{"formula": "FeAlO3(01-15)", "sg": "#148", "xc": "r²SCAN+U", "γ_surf [J m⁻²]": 1.72}